compound & space group & theory & remark & result \\
\hline
VPd$_{7}$ & I4/mmm & DFT (r2SCAN) & - & Drude plasma frequency 3.70 eV; r.m.s. Fermi speed 2.67 ×10⁵ m/s; product of resistivity and mean free path 11.1 ×10⁻¹⁶ Ω m²; plasma frequency along the direction where it is lowest 2.90 eV; ħω_p (max) 4.04 eV; resistivity scaling figure of merit ρλ for the best axis 9.15 ×10⁻¹⁶ Ω m² \\
Ca2LaAg4 & Immm & DFT (r2SCAN) & - & 400–700 nm absorption cross section per volume of a sphere in water in the small-particle limit 42 μm²/μm³; 700–1350 nm absorption cross section per volume of a sphere in water in the small-particle limit 4.7 μm²/μm³ \\
KCaGeBr₅ & C2/c, #15 & r2SCAN+rVV10 shifted to the HSE06 gap & - & long-wavelength limit of the optical refractive index n$_{∞}$ 1.89; electronic contribution to the dielectric constant 3.57; refractive index at a wavelength of 589 nm 1.96; static electronic birefringence 0.088; birefringence value (Δn) at λ = 589 nm 0.106; V-number 18 \\
ScNb2Ga4 & I4/mmm & DFT (r2SCAN) & - & L* value 73; a* (CIELAB colour) 0.00; b* coordinate in CIELAB colour space -3; CIELAB chroma C* 3 \\
FeRhPt2 & Cmmm & DFT (r2SCAN) & - & unscreened Drude plasma frequency ħω_p 6.60 eV; lowest bare plasma energy over all polarisations 6.13 eV; −ε$_{1}$/ε$_{2}$ at 633 nm 0.54; total solar absorptance of an opaque surface 28 %; T$_{lum}$ (film thickness 10 nm) 15 %; hyperbolic spectral bandwidth Δ(ħω) 0.00 eV \\
Ba$_{2}$Ir$_{5}$B$_{4}$ & Fmmm & DFT (r2SCAN) & - & B NQCC (absolute value) 0.648 MHz; highest-frequency B NQR line 0.342 MHz \\
HfAu$_{4}$ & I4/m & DFT (r2SCAN) & - & mean net atomic charge of Hf from Bader analysis 1.93 e; mean net atomic charge of Au from Bader analysis -0.48 e \\
KGaSb & Pmmn & r2SCAN+rVV10 & - & occupied Sb 5s band center relative to the Fermi level -9.63 eV; 5p-projected electron count per Sb site in the occupied bands 3.7; occupied Sb 5p band center relative to the Fermi level -3.10 eV \\
Ni$_{2}$ZrGe & Cmcm & DFT (r2SCAN) & - & formation energy per atom -0.59 eV atom⁻¹ \\
Ba$_{3}$CdSi$_{2}$O$_{8}$ & P$\bar{3}$m1 & hybrid DFT (HSE06) & - & calculated E$_{g}$^dir 5.70 eV; calculated band-gap energy (incl. SOC) 5.56 eV \\
Sc$_{2}$ZrGa$_{2}$ & P4/mbm & DFT (r2SCAN) & metallic, and in good metals electrons carry most of the heat & B/G 1.65; longitudinal sound velocity v$_{L}$ 5.53 km/s; shear-wave speed c$_{s}$ 3.20 km/s; mean sound velocity v$_{m}$ 3.55 km/s; Debye characteristic temperature 388 K; theoretical minimum κ$_{L}$ 0.89 W m⁻¹ K⁻¹ \\
Ca$_{2}$SnN & Cmcm & DFT (r2SCAN) & - & calculated band-gap energy (incl. SOC) 0.00 eV \\
LaTaO$_{4}$ & P2$_{1}$/c & DFT (r2SCAN) & - & elastic stiffness constant C$_{44}$ 124 GPa; elastic stiffness constant C$_{55}$ 61.0 GPa; elastic stiffness constant C$_{66}$ 122 GPa; elastic stiffness constant C$_{15}$ 61.7 GPa; elastic stiffness constant C$_{25}$ -4.0 GPa; elastic stiffness constant C$_{35}$ 49.1 GPa \\
C8H8Br2N2OSTe & P-1 & r2SCAN+rVV10 & - & mean Bader atomic volume of carbon 9.6 Å³; mean Bader atomic volume of hydrogen 6.2 Å³; mean Bader atomic volume of oxygen 17.6 Å³; mean Bader atomic volume of nitrogen 15.1 Å³; mean Bader atomic volume of tellurium 29.1 Å³; mean Bader atomic volume of sulfur 16.8 Å³ \\
LaYIr2B2N2 & P4mm & DFT (r2SCAN) & - & La 5d projected DOS at the Fermi level (states/eV per La atom) 0.18; La 4f projected DOS at the Fermi level (states/eV per La atom) 0.027; Y 4d projected DOS at the Fermi level (states/eV per Y atom) 0.21; Ir 5d projected DOS at the Fermi level (states/eV per Ir atom) 0.31; B 2p projected DOS at the Fermi level (states/eV per B atom) 0.16; N 2p projected DOS at the Fermi level (states/eV per N atom) 0.067 \\
AgAsS$_{3}$ & Pnma & r2SCAN+rVV10 & - & centre of gravity of the occupied S 3p states with respect to the top of the valence band -3.69 eV \\